Within r²SCAN, GePd2Si in Pmc21 is found to have a calculated band gap of 0.0 eV.
Within DD-RSH-CAM with spin-orbit coupling, Mg2Se3Sr in P-3m1 is found to have a calculated band gap of 3.4 eV.